DFT results

Crystal, System, Functional, Remark, E_rel with respect to F_ads [eV]
subsurface interstitial F under the N-terminated ε-TaN(10-11) surface, "the most weakly bound atom of an adsorbed layer of 9.5 F atoms/nm² (8 per cell), with the others left on the surface, most stable site 2.15 to 4.3 Å deep", RPBE on rescaled rev-vdW-DF2 geometries, the same calculation in rev-vdW-DF2 missed its lab check on pure metals, 2.74
interstitial fluorine impurity just beneath the (100) face of copper, "1.7 F atoms/nm², lowest-energy site 2.15–4.3 Å below the surface", BEEF-vdW on rescaled rev-vdW-DF2 geometries, "the same calculation in rev-vdW-DF2 missed its lab check on pure metals; reference state: has an imaginary mode, so a lower structure may lie near", 2.88
subsurface interstitial F under the Si-terminated tetragonal MoSi2(112) surface, "the most weakly bound atom of an adsorbed layer of 9.7 F atoms/nm² (8 per cell), with the others left on the surface, most stable site up to 2.15 Å deep", rev-vdW-DF2, this method missed its lab check on pure metals, 5.07
interstitial fluorine impurity just beneath the (110) face of tungsten, "least strongly bound atom of the F adlayer (10.5 nm⁻², 6 per cell), lowest-energy site at a depth of up to 2.15 Å, other adatoms remaining on the surface", rev-vdW-DF2, this method missed its lab check on pure metals, 5.08